{"compound": "Mo4CP2", "space_group": "P-62m, hexagonal", "method": "SevenNet-l3i5 (machine-learned potential)", "volume [Å³/atom]": 13}
{"compound": "In4TeSe2S", "space_group": "Cm, monoclinic", "method": "PET-OMat-S (machine-learned potential)", "volume [Å³/atom]": 30}
{"compound": "TiZn2Ge", "space_group": "P4/mmm", "method": "DFT (PBEsol)", "volume [Å³/atom]": 14}
{"compound": "Co2PtPdSi2 (cobalt platinum palladium silicide)", "space_group": "P-4m2, tetragonal", "system": "uniaxially strained by +4.5% along [001]", "method": "DFT (PBEsol)", "volume [Å³/atom]": 14}